Simulation summary

YBi2RuO8 [Cmmm] was studied in r2SCAN meta-GGA, where its Ru 4d electron count per atom (filled states) equals 5.6, its centroid of the occupied Ru 4d PDOS (E_F = 0) equals -4.44 eV, its O 2p electron count per atom (filled states) equals 4.9 and its centroid of the occupied O 2p PDOS (E_F = 0) equals -3.61 eV.